Task: estimate the r2SCAN with spin-orbit coupling result for chalcopyrite SnBeAs2.
Answer: valley splitting Δ_v of the valence band edge at the r²SCAN level 0.000 meV

Q: What does r2SCAN with spin-orbit coupling give for zinc-blende ZnTe?
A: The valley splitting Δ_v of the valence band edge at the r²SCAN level is 0.000 meV.